{"compound": "O interstitial near the interface of SiO2 on the (0001) and (000-1) faces of 4H-SiC, model 3", "system": "5.6 Å into the 4H-SiC from interface 1, the Si face, (0001), of 4H-SiC against SiO2, bonded to 1 C + 2 Si at charge +2, bonded to 4 Si at charge -2", "method": "TASK", "remark": "one site in one model; shallow levels aren't counted; its depth differs with its charge", "stable charge state in the p-type limit (E_F at the top of the 4H-SiC valence band) [e]": 1, "stable charge state for E_F at the 4H-SiC conduction band minimum [e]": -2}